| Formula | Case | Theory | Remark | Thermodynamic threshold energy at 0 K [eV] |
|---|---|---|---|---|
| the gas-phase dissociative ionization e⁻ + La(NH2) → La⁺ + NH2 + 2 e⁻ | - | PBE0-D3(BJ)//ωB97X-D3(BJ) | not checked against measurements; an atom's spin-orbit lowering may be too small | 9.43 |
| electron-induced cleavage of a free As(SiH$_3$)$_2$ molecule into neutral As(SiH$_3$), the SiH$_3$⁺ fragment ion and 2 outgoing electrons | - | PBE0-D3(BJ)//ωB97X-D3(BJ) | not checked against measurements | 10.89 |
| dissociative electron capture by gaseous Ta(SiCl$_3$)Cl$_4$ to give Ta(SiCl$_3$)Cl$_3$ + Cl⁻ | - | r2SCAN-D4//ωB97X-D3(BJ) | not checked against measurements | 0.29 |
| gas-phase dissociative ionization e⁻ + MoCp(CO)2(NO) → MoCp(CO)(NO) + CO⁺ + 2 e⁻ | - | ωB97M-V//ωB97X-D3(BJ) | not checked against measurements | 16.25 |
| gas-phase dissociative attachment (e + AlF$_3$(CO) → CO + AlF$_3$⁻) | - | CCSD(T)//ωB97X-D3(BJ) | not checked against measurements | -0.34 |
| gas-phase dissociative electron attachment e⁻ + nHexNH2 → CH3CH2CH2CH2CH2CH2⁻ + NH2 | parent molecule: hexylamine | B2GP-PLYP-D3(BJ)//ωB97X-D3(BJ) | not checked against measurements | 3.57 |
| gas-phase dissociative electron attachment e⁻ + Ga(OEt) → Ga + OEt⁻ | - | ωB97M-V//ωB97X-D3(BJ) | not checked against measurements | 2.44 |
| formation of the ZrCl(NH$_2$)⁺/NH$_2$⁻ ion pair in electron collisions with free ZrCl(NH$_2$)$_2$ molecules | - | CCSD(T)//ωB97X-D3(BJ) | not checked against measurements | 10.48 |
| the gas-phase ion-pair formation e⁻ + RuF2(CO) → RuF(CO)⁺ + F⁻ + e⁻ | - | CCSD(T)//ωB97X-D3(BJ) | not checked against measurements; a ground state's spin is unsure | 9.71 |
| the gas-phase dissociative electron attachment e⁻ + SnBr3I → SnBr3⁻ + I | - | CCSD(T)//ωB97X-D3(BJ) | not checked against measurements | -1.72 |
| the gas-phase dissociative ionization e⁻ + RuCp(SiH3)(CO) → Ru(SiH3)(CO) + Cp⁺ + 2 e⁻ | - | r2SCAN-D4//ωB97X-D3(BJ) | not checked against measurements | 12.32 |
| gas-phase dissociative ionization e⁻ + La(iPrCp) → La⁺ + iPrCp + 2 e⁻ | - | r2SCAN-D4//ωB97X-D3(BJ) | not checked against measurements; a ground state's spin is unsure; an atom's spin-orbit lowering may be too small | 9.43 |
| gas-phase DEA process e⁻ + Cr(PF$_3$) → Cr + PF$_3$⁻ | - | ωB97M-V//ωB97X-D3(BJ) | not checked against measurements | 0.34 |
| gas-phase dissociative ionization e⁻ + SiF2(OtBu) → SiF2⁺ + OtBu + 2 e⁻ | - | r2SCAN-D4//ωB97X-D3(BJ) | not checked against measurements | 13.54 |
| gas-phase dissociative ionization e⁻ + BF3(NCMe) → BF2(NCMe) + F⁺ + 2 e⁻ | NCMe: acetonitrile | ωB97M-V//ωB97X-D3(BJ) | not checked against measurements | 23.32 |
| gas-phase electron-impact dissociative ionization C$_2$F$_5$COF + e⁻ → CF$_2$CF$_2$CFO⁺ (rearranged) + F + 2e⁻ | parent molecule: pentafluoropropionyl fluoride | ωB97M-V//ωB97X-D3(BJ) | - | 14.06 |